Calculated properties

Calculations on Ge2Si (C2/m) (ε_biax = +0.5% in the (001) plane) with PBEsol yield an a-axis length of 13.18 Å, a b lattice parameter of 3.986 Å, a c of 5.575 Å, a theoretical density of 4.346 g/cc, a mean nearest-neighbour distance of 2.395 Å and a shortest center-to-vertex distance in the Si coordination polyhedron of 2.357 Å.